DFT results

With rev-vdW-DF2, we obtain for the reaction CHCCHCHCC* → CCHCHCC* + CH* on Al-terminated D023-ZrAl3(110) (remark: not checked against measurements) a ΔE_rxn (species adsorbed separately) of 0.16 eV.

Calculations on an O atom (bonded to 1 In, 1 Ga and 2 Zn; 2.72 Å from the defect) at an O vacancy holding one H (charge -1; as H on metal; the missing O was bonded to 1 In and 3 Zn; nearest metals Zn at 1.7 Å, Zn at 1.9 Å, In at 2.0 Å, Zn at 2.1 Å and Zn at 3.3 Å) in In-Ga-Zn oxide (amorphous, 3:1:2 metal atomic ratio) with LAK on r²SCAN geometries (remark: such values missed their lab check; a learned potential made the glass; it may ionize in a larger cell; metals trap two of the electrons, and in HSE06 such forms are almost never as stable as charge +1) yield a ¹⁷O quadrupole coupling constant (C_Q) of 2.16 MHz.

With r2SCAN meta-GGA, we obtain for an O atom (bonded to 2 In and 1 Ga; 3.84 Å from the defect) at interstitial H (charge -1; as H on metal; nearest metals In at 1.8 Å, Ga at 2.5 Å, Ga at 2.7 Å, Ga at 2.9 Å and Ga at 3.0 Å) in amorphous indium gallium oxide with an atomic In:Ga ratio of 1:5 (remark: such values missed their lab check; a learned potential made the glass; usually not the lowest form at this charge) a ¹⁷O quadrupole coupling constant (C_Q) of 5.20 MHz and an electric-field-gradient (EFG) asymmetry η of 0.37.

With rev-vdW-DF2, we obtain for the NiCl adsorbate on the NiSi(111) slab with mixed Ni–Si termination and a pre-existing adlayer of 3.5 N(CH3)2 units per nm² (A = 1.16 nm²) (remark: this method missed its lab check on clean surfaces) an energy of formation from Ni(s), HCl(g) and H2(g) of -1.52 eV and an E_ads − E_ads(clean surface), positive if weaker of 0.38 eV.